First-principles data

Crystal; Space group; Case; Functional; Remark; Result
gaseous Sc(OH)2; -; name: dihydroxoscandium; binary-encounter-Bethe (BEB) theory on G0W0 levels//ωB97X-D3(BJ); not checked against measurements; "maximum total ionisation cross section by electron impact 8.75 Å²; electron energy at the ionization cross section maximum 78 eV"
orthorhombic (Pca2_1) HfO2(111) ferroelectric capacitor with Ru(0001) electrodes at zero bias; -; 6 cation planes thick, hcp Ru strained to fit the film, abrupt single-domain model, polarization counted from cubic fluorite, with 1 O removed for each outermost cation at its top interface, polarized away from the top interface, at the interface that the polarization points toward; r2SCAN+rVV10; not checked against measurements; "surface density of contacts between the film's O and the electrode's Ru 6.7 per nm²; length of the shortest contact between oxygen in the film and ruthenium in the electrode 2.05 Å; average contact length d_avg from oxygen in the film to ruthenium in the electrode 2.10 Å; surface density of contacts between the film's Hf and the electrode's Ru 31.2 per nm²; length of the shortest contact between hafnium in the film and ruthenium in the electrode 2.94 Å; average contact length d_avg from hafnium in the film to ruthenium in the electrode 3.34 Å"
Si22C22O33H66 supercell representing low-k OSG (SiCOH) with one terminal methyl per Si; -; reaction Si-CH3 + H2S → Si-SH + CH4 of one molecule with one Si-CH3 bond, scissile bond of 1.85 Å chosen to give a low-energy product, attacked Si center bearing 2 O and 2 C, departing C bearing 3 H and 1 Si, angled 111°, 111° and 112° from that bond; PBE0-D3(BJ) on r2SCAN+rVV10 geometries; "not checked against measurements; the glass is a bond-switching model"; pre-reactive complex energy relative to the separated reactants (free molecule and empty glass) -0.25 eV
surface step cyclo-CH2CH2CH2CH2CH2CH2CH2CH* → cyclo-CH2CH2CH2CH2CH2CH2CHCH* + H* on θ-CuAl2(101) (Al/Cu termination); -; -; RPBE//rev-vdW-DF2; -; activation barrier relative to the adsorbed reactant 1.09 eV
Na2Si2O5 in non-crystalline form; -; one H2O molecule, at one cell's bottleneck, in a ring of 1 Na, 6 Si and 7 O atoms, centred 1.18 Å from the nearest atom of the undisturbed glass, closest contact H to O 1.43 Å; transition-state theory on r2SCAN+rVV10; "not checked against measurements; a learned potential made the glass; bonds of the glass change; for the intact gas, which may also react with the glass; one of the path's saddles is unconfirmed, so the barrier may be too low; a lower path may be missing; uncertain by an order of magnitude or more; a real film may be far more permeable"; "decimal logarithm of the permeability P (mol m⁻¹ s⁻¹ Pa⁻¹) of that simulation cell in the dilute-gas limit at 200 °C -18.1; decimal logarithm of the permeability P (mol m⁻¹ s⁻¹ Pa⁻¹) of that simulation cell in the dilute-gas limit at 400 °C -17.5"
CH2 adsorbed on Al-terminated Ni2Al3(10-11); -; -; r2SCAN+rVV10//rev-vdW-DF2; the same calculation in rev-vdW-DF2 missed its lab check; energy of formation from CH4(g) and H2(g) 0.30 eV
O vacancy defect near the interface of an amorphous SiO2 film with a β-Ga2O3(-201) substrate; -; 2.9 Å into the β-Ga2O3 from interface 1, total charge 0, reaction: the O vacancy + H2 → 2 H on its cations; HISS; "one path at one site in one model; not checked against measurements"; "forward activation energy 0.49 eV; reverse barrier 1.74 eV; reaction energy -1.24 eV"
gaseous SiFI3; -; name: fluorotriiodosilane; G0W0@ωB97X-D3(BJ)//ωB97X-D3(BJ); -; "BE of occupied level 7 (levels counted from the highest, degeneracies grouped) 16.4 eV; BE of occupied level 8 (levels counted from the highest, degeneracies grouped) 18.7 eV"
Y_Zn at the 180° (21-30) domain wall in wurtzite ZnO; -; array of kinks spaced 2.5 cells apart on an IDB*, wall moves as the kinks move, defect of charge +1, wall area 89 Å²/defect; PBEsol on r2SCAN+rVV10 geometries; "not checked against measurements; uncorrected for its images' field, which can attract the wall"; "E_bind (defect–wall, positive when attractive) 0.130 eV; absolute energy difference between the two domains 0.000 eV"
pristine (0001) face of beta-Si3N4; -; "band of the C-H stretch of CH3 bonded to Si (the higher in wavenumber of 2 such; one mode per cell) at the reacting site after the step SiMe3(NMe2) → SiMe3* + NMe2*, lateral cell size 1.5 nm²"; r2SCAN+rVV10; "such values missed their lab check in r2SCAN+rVV10; the product may have lower forms"; "harmonic frequency ω 3121 1/cm; Morse-estimated fundamental ν01 2994 1/cm; harmonic frequency ω of the deuterated analog (D for H) 2296 1/cm"
intermediate formed when W(CH3)6 undergoes gas-phase ligand exchange with Zn(C2H5)2 to yield W(C2H5)(CH3)5 and Zn(C2H5)(CH3); -; singlet state, old and new bonds both present; ωB97M-V//ωB97X-D3(BJ); not checked against measurements; enthalpy minus the summed enthalpies of the isolated reactants, all at 298 K -11.4 kJ mol⁻¹
amorphous In-Zn oxide (In:Zn = 1:2); -; "Zn atom (bonded to 5 O; 3.84 Å from the defect) at an O vacancy (charge 0; the missing O was bonded to 2 In and 2 Zn; nearest metals Zn at 1.7 Å, In at 2.1 Å, In at 2.1 Å, Zn at 2.7 Å and Zn at 3.3 Å)"; HSE06 on r2SCAN geometries; "such values missed their lab check; a learned potential made the glass; it may ionize in a larger cell"; ⁶⁷Zn quadrupolar coupling constant C_Q 25.4 MHz
gaseous BMe2(NiPr2); -; name: (diisopropylamino)dimethylborane; G0W0@ωB97X-D3(BJ)//ωB97X-D3(BJ); -; "BE of occupied level 13 (levels counted from the highest, degeneracies grouped) 14.3 eV; BE of occupied level 14 (levels counted from the highest, degeneracies grouped) 15.0 eV; BE of occupied level 15 (levels counted from the highest, degeneracies grouped) 16.0 eV; BE of occupied level 16 (levels counted from the highest, degeneracies grouped) 16.7 eV; BE of occupied level 17 (levels counted from the highest, degeneracies grouped) 18.8 eV; BE of occupied level 18 (levels counted from the highest, degeneracies grouped) 19.8 eV"
H-terminated Si(110) (one H per surface Si atom); -; etch step (*Si)(*SiH)2SiI + I2(g) → (*SiH)2SiI2 + *SiI (I2 breaking the Si-Si back bond), periodic slab with a lateral area of 1.25 nm²; RPBE//r2SCAN+rVV10; not checked against measurements; ΔE_rxn (separated reactants → product, best site found) 0.95 eV
reaction SiH2Cl2* → SiHCl2* + H* on Si-terminated MnP-type RhSi(011) (axes b < a < c) precovered with 4.4 PF3 per nm²; -; simulation cell of 1.58 nm² in the surface plane; RPBE//rev-vdW-DF2; the reactant is unbound in this method, so this means little; activation barrier relative to the adsorbed reactant 1.49 eV
reaction Ru(Me-amd)2(CO)2* → Ru(CH3NC(CH3)NCH2)(Me-amd)(CO)2* + H* on Ru(0001) precovered with 5.0 CH3 per nm²; -; 1.59 nm² cell, Me-amd: N,N'-dimethylacetamidinate; RPBE//rev-vdW-DF2; any barrier to entering the layer is left out; apparent activation energy relative to the gas-phase reactant 2.24 eV
hydroxylated α-cristobalite SiO2(101) (single silanols, 4.9 OH/nm²); -; band of the torsion of OH bonded to Hf (one mode per cell) at the reacting site after the step Hf-O-H* + AlMe3 → Hf-O-AlMe2* + CH4 (earlier: HfCl4 binds at O-H and loses Cl as HCl, then H2O replaces the grafted group's Cl with OH, releasing HCl (three times)), lateral cell size 1.6 nm²; DFT (PBEsol); "such values missed their lab check in r2SCAN+rVV10; the product may have lower forms; less sure, as it couples to atoms that were held"; harmonic frequency ω 370 1/cm
vacant O site near the interface of orthorhombic-phase HfO2(100) on amorphous Al2O3; -; at a depth of 4.6 Å inside the orthorhombic HfO2, measured from interface 2, with 3 Hf nearest neighbours; HSE06 hybrid DFT; "one site in one model; this method missed its lab check"; "effective Hubbard correlation energy U of the defect at charge +1 0.49 eV; effective Hubbard correlation energy U of the defect at charge 0 1.36 eV; effective Hubbard correlation energy U of the defect at charge -1 -0.33 eV"
bare (100) face of TiN; -; "surface Ti atom (bonded to 5 N, and to O of the adsorbate; 0.1 Å below the adsorbate-free surface's top heavy atom; one of 2 alike) beside intact adsorbed RuCpEt(CO)2, adsorbed at a surface density of 0.86 × 10¹⁴ per cm²"; PBEsol ΔSCF on r2SCAN+rVV10 geometries; "its lab check passed, but had no case like this; its calibration, in a metal, may not carry over"; Ti 2p3/2 core-level binding energy (CLBE, Fermi-level reference, aligned to one measured peak) 454.94 eV
AlLi; No. 227; v_Li–N_i complex, in a hole beside the vacant site; r2SCAN meta-GGA; "not checked against measurements; may not be converged with the cell's size"; formation energy relative to that of another arrangement of the same pair -0.54 eV
hexagonal La2O3; No. 164; N_O–Al_La complex, charge -1, at a 4-fold site of O, C1 but nearly Cs symmetry, local vibrational mode: the highest of 4, shared by the defect's Al and N; HSE06 at r2SCAN's lattice; its lab check passed, but had no case like this; harmonic frequency ω 702 1/cm
bixbyite In2O3; Ia-3; Ir on In's site, charge +2, spin 1, on the In site with 6 O at a mean 2.18 Å, about Ci symmetry, nucleus: O with 4 In at 2.10 to 2.28 Å, 4.01 Å from the atom with the most spin, mean of 2 alike; HSE06 hybrid DFT; -; "smallest-magnitude principal value of the ¹⁷O hyperfine tensor -1.31 MHz; ¹⁷O HFC principal value Aii (second largest in magnitude) -3.43 MHz; ¹⁷O HFC principal value Aii (greatest in magnitude) -6.11 MHz; core correction A1c to the ¹⁷O Fermi-contact hyperfine coupling 1.91 MHz"
bare Mo(110) slab; -; N atom (bonded to 2 C and Si, and to Mo of the surface) of intact adsorbed SiH3(NEt2), adsorbed at a surface density of 0.89 × 10¹⁴ per cm²; r2SCAN ΔSCF on r2SCAN+rVV10 geometries; "not checked against measurements; at best metastable, as a reacted form is lower"; "core-level N 1s binding-energy shift (relative to N bonded to 2 C and Si in gaseous SiH3(NEt2), after adding the adsorbate-free surface's work function) -0.65 eV; initial-state part of the N 1s shift (relative to N bonded to 2 C and Si in gaseous SiH3(NEt2), after adding the adsorbate-free surface's work function) 2.00 eV; final-state (screening) part of the N 1s shift (relative to N bonded to 2 C and Si in gaseous SiH3(NEt2), after adding the adsorbate-free surface's work function) -2.65 eV"
SiH4* ⟶ SiH3* + H* on a 17.7 nm⁻² Pt-precovered, Si-terminated PtSi(011) surface (b < a < c); -; simulation cell of 1.58 nm² in the surface plane; r2SCAN+rVV10//rev-vdW-DF2; "the same calculation in rev-vdW-DF2 missed its lab check on clean surfaces' barriers; a bond is so stretched that an adsorbate may be little more than its pieces; the saddle has no imaginary mode on a rigid slab"; Ea,rev (from separately adsorbed products) 2.07 eV